Calculations on S diffusion along the coincidence interface of Ir(111) with two sheets of graphene (matched at 13:16 surface cells, rotated by 13.9°, graphene strained by -0.5% and -0.5%) with r2SCAN+rVV10 (remark: the same calculation in r2SCAN missed its lab check; an idealized interface) yield an Em(S_i) along [-101], interstitial or interstitialcy of 0.90 eV and an Em(S_i) along [1-21], interstitial or interstitialcy of 0.90 eV.